DFT results

An isolated sheet of In6Ga2Se3S5 was studied in LDA (remark: doubtful: it includes the strain energy of another functional's geometry), where its ΔE_mix vs. isostructural 2D In3GaSe4 and 2D In3GaS4 equals -1.670 meV atom⁻¹.
An isolated sheet of In3GaSe3S was studied in LDA, where its ΔE_mix vs. isostructural 2D In3GaSe4 and 2D In3GaS4 equals 0.693 meV atom⁻¹.